DFT results

| crystal | case | functional | remark | Bader charge of Rh (ground state) [e] | Bader charge of Rh (with the core hole, counting its charge) [e] |
|---|---|---|---|---|---|
| pristine rhodium (111) substrate | surface Rh atom (bonded to 9 Rh, and to C and Al of the adsorbate; 0.2 Å above the adsorbate-free surface's top heavy atom; one of 2 alike) beside intact adsorbed AlHMe2, coverage 1.01 per nm² | r2SCAN on r2SCAN+rVV10 geometries | at best metastable, as a reacted form is lower | -0.18 | -0.25 |